BaLuO6I in P312, No. 149 | BLYP | minimum optical phonon frequency ω_min at the Γ point (imaginary modes negative) 69.86 cm⁻¹
Cu4As in I4/m, No. 87 | PET-OMAD-S (machine-learned potential) | minimum optical phonon frequency ω_min at the Γ point (imaginary modes negative) 108.5 cm⁻¹
ZrTi2AgN in P4/mmm, No. 123, +2% uniaxial strain along [110], other dimensions held | r²SCAN | minimum optical phonon frequency ω_min at the Γ point (imaginary modes negative) 115.2 cm⁻¹
delta′-NbN in P6_3/mmc, No. 194, +1.6% uniaxial strain along [0001] | HSE12 | minimum optical phonon frequency ω_min at the Γ point (imaginary modes negative) 176.6 cm⁻¹
Nb2TiMo4 in R3m, No. 160 | GGA-PBEsol | minimum optical phonon frequency ω_min at the Γ point (imaginary modes negative) 154.9 cm⁻¹ | phonon-induced electrical resistivity parallel to the basal plane at 300 K 11.76 micro-ohm cm | phonon-limited electrical resistivity ρc at 300 K 10.82 micro-ohm cm | dimensionless electron–phonon coupling λel-ph 0.326 | electronic MFP λe (T = 300 K) 8.792 nm
Rh4As4Se3S in Cm, No. 8 | r²SCAN | minimum optical phonon frequency ω_min at the Γ point (imaginary modes negative) 125.8 cm⁻¹
ZrAuIn2 in P4/mmm, No. 123 | MACE-MPA-0 (machine-learned potential) | minimum optical phonon frequency ω_min at the Γ point (imaginary modes negative) 48.13 cm⁻¹
TaTi3C2 in Pm | GGA-PBEsol | minimum optical phonon frequency ω_min at the Γ point (imaginary modes negative) 164.6 cm⁻¹ | dimensionless electron–phonon coupling λel-ph 0.478 | electronic MFP λe (T = 300 K) 4.135 nm